Calculated properties

amorphous oxide of In and Zn in the atomic ratio 1:2, O atom (bonded to 2 In and 1 Zn; 2.74 Å from the defect) at interstitial H (charge +1; as a hydroxyl; nearest metals In at 2.5 Å, In at 2.5 Å, In at 2.6 Å, In at 2.7 Å and In at 3.5 Å) by r2SCAN meta-GGA (remark: not checked against measurements; a learned potential made the glass; includes a lasting rearrangement of the glass; without the cell's charged background, about 0.2 eV higher per unit of positive charge; with the core hole its sign may differ) -> initial-state O 1s binding-energy shift (relative to its element's mean in the defect-free film) -0.31 eV, initial-state O 1s binding-energy shift (relative to the same atom without the defect) 0.21 eV
HfSSe/HfSe<sub>2</sub> heterobilayer (top/bottom) in AbC/AcB stacking, upper layer S-Hf-Se bottom to top, site letters run upward, cations lowercase and anions uppercase, layers constrained to equal in-plane lattice constants by rev-vdW-DF2 (remark: not checked against measurements) -> electrostatic potential step (vacuum above minus below) 28.2 mV, interlayer shear mode of rigid layers 11.8 cm-1, interlayer breathing mode of rigid layers 27.5 cm-1
protonolysis reaction SiH<sub>2</sub>I<sub>2</sub>(g) + (CH<sub>3</sub>)<sub>3</sub>CNH<sub>2</sub>(g) → SiH<sub>2</sub>INHC(CH<sub>3</sub>)<sub>3</sub>(g) + HI(g) by ωB97X-D3(BJ) -> activation entropy at 298 K and 1 bar (from separated reactants, singlet path) -178.1 J/(mol K), zero-point contribution to the activation enthalpy (from separated reactants, singlet path) -8.9 kJ/mol
WCl<sub>5</sub> on GaN(0001) where each top Ga atom carries either OH (three in four) or H<sub>2</sub>O (one in four), coverage 0.95 per nm², reacted: split into WOCl4 (with O from the surface, unbound) and Cl (on Ga), 1 W-Cl bond opened by r2SCAN+rVV10 (remark: not checked against measurements; the slab has an unscreened polarization field; the surface is metastable, as it has a lower form; other products may be lower) -> reactive adsorption energy from the gas (negative if exothermic) -2.25 eV
monoclinic ZrO2 in P21/c, Sc on Zr's site next to Ta on Zr's site, charge 0, atom: Sc with 7 O at 2.06 to 2.39 Å, part of the defect by HSE06 ΔSCF on r2SCAN geometries (remark: such values missed their lab check, which had only other elements) -> core-level Sc 2p binding-energy shift (relative to Sc on Zr's site at charge -1) 0.26 eV
P substituting for Ni at the metastable form of the coincidence interface of Si-terminated NiSi2(111) with N-terminated TiN(111), solute replacing Ni, d = 1.6 Å from the interface plane, solute density 1/0.88 nm⁻², coincidence cell 7:12, twist 10.9°, ε(TiN) = -2.8%, -2.8% by r2SCAN meta-GGA (remark: not checked against measurements; an idealized interface, with no sites tried inside the TiN; the clean interface may be only metastable) -> segregation energy from a substitutional site in bulk NiSi2 (negative if bound) -2.85 eV
O interstitial in 4:2:3 (In:Ga:Zn) amorphous In-Ga-Zn oxide, at a site where it rests at charge 0 as a peroxide ion, with O bonded to In at 2.14 Å, In at 2.25 Å, In at 2.34 Å, and O bonded to In at 2.15 Å by r2SCAN meta-GGA (remark: a learned potential made the glass; not checked against measurements, and a related check on crystals missed; one site in one model; includes a lasting rearrangement of the glass) -> transition level above valence band (0/-2) 0.68 eV
SiH<sub>2</sub>I<sub>2</sub>* → SiH<sub>2</sub>I* + I* on Mo-precovered, Si-terminated tetragonal MoSi<sub>2</sub>(112) (19.4 Mo/nm²), slab cell with a surface area of 1.24 nm² by optB88-vdW//rev-vdW-DF2 (remark: the same calculation in rev-vdW-DF2 missed its lab check on clean surfaces' barriers; the surface itself rearranges; the layer rearranges into a lower form than its reference; an adsorbed state may be short-lived; the path may rise further; only an estimate, as no saddle converged; a reactant or product has no intact minimum; further bonds break past the saddle) -> reverse activation barrier from the separately adsorbed products 3.68 eV
perovskite-type SrTiO<sub>3</sub>/CaTiO<sub>3</sub> superlattice with (110) interfaces, 1 and 3 cation planes in turn, stress-free, space group Pcc2, pseudocubic axes a ≤ b, single domain at 0 K and fixed strain by DFT-LDA (remark: the same calculation in r2SCAN+rVV10 missed its lab check; the cell is polar, so this may be a frozen ferroelectric's response; omits the quantum motion that keeps real SrTiO3 non-polar) -> lowest principal static permittivity 50.6, middle principal static permittivity 138, highest principal static permittivity 144
interstitial H near the interfaces of the ZrO<sub>2</sub>/SiO<sub>2</sub> stack on Si(001), 0.7 Å into amorphous SiO<sub>2</sub> from interface 2, the first SiO<sub>2</sub>/ZrO<sub>2</sub> interface, bonded to 1 O at charge +1 and to 2 Zr at charge -1 by HSE06 hybrid DFT (remark: one site in one model; one charge is only metastable; the H stays a proton, with its electrons on the stack's own atoms; its depth differs with its charge; this method missed its lab check; includes rebonding) -> mass-weighted displacement ΔQ between the charge states (0/-1) 8.3 amu^½ Å
clean Co(0001) surface, I atom (bonded to Si, and to 2 Co of the surface; one of 2 alike) of intact adsorbed SiH2I2, coverage 1.19 × 10¹⁴ cm⁻² by RPBE ΔSCF on r2SCAN+rVV10 geometries (remark: not checked against measurements; at best metastable, as a reacted form is lower) -> core-level I 3d5/2 binding-energy shift (relative to I bonded to Si in gaseous SiH2I2, after adding the adsorbate-free surface's work function) -1.17 eV
Al(CH3)3 adsorbed on Al-terminated Al3Ta(110) precovered with 17.9 Ta per nm², 1.4 nm² cell by r2SCAN+rVV10//rev-vdW-DF2 (remark: the same calculation in rev-vdW-DF2 missed its lab check on clean surfaces; an adsorbed state may be short-lived; it may split as it lands) -> adsorption energy (negative if bound) -3.72 eV
the reaction CH3CH2OH* → CH3CHOH* + H* on Ru(0001) precovered with 9.8 CO per nm², 1.02 nm² cell by optB88-vdW//rev-vdW-DF2 (remark: the same calculation in rev-vdW-DF2 missed its lab check on clean surfaces' barriers; the barrier may be too high, as the path starts above the reactants' lowest state) -> activation barrier from the adsorbed reactant 1.51 eV
hafnon (HfSiO<sub>4</sub>), N-vacancy pair (N<sub>O</sub>–V<sub>O</sub>), charge +3, atom: O with 1 N at 1.57 Å, 1 Si at 1.72 Å and 1 Hf at 2.16 Å, 1.6 Å from the defect by HSE06 ΔSCF on r2SCAN geometries (remark: such values missed their lab check) -> core-level O 1s binding-energy shift (relative to the perfect crystal) 3.01 eV
the reaction Ti(CH3CH(CH3)O)* + H* → Ti* + CH3CH(CH3)OH* on Si/Ti-terminated Ti5Si3(0001) by RPBE//rev-vdW-DF2 (remark: the program warned about an electronic state; the saddle is only one stage's, and another may be higher; DFT didn't follow the whole path) -> activation barrier from the separately adsorbed reactants 2.46 eV
O-vacancy defect near the Hf<sub>0.5</sub>Zr<sub>0.5</sub>O<sub>2</sub>(100) (orthorhombic)/Al<sub>2</sub>O<sub>3</sub> (amorphous) interface, 5.1 Å into the amorphous Al2O3 from interface 1, at a site bonded to 3 Al, Fermi level at the VBM of orthorhombic Hf0.5Zr0.5O2, against O2 molecules by HSE06 hybrid DFT (remark: one site in one model; not checked against measurements) -> formation energy (charge +1) 2.33 eV, formation energy (charge 0) 6.63 eV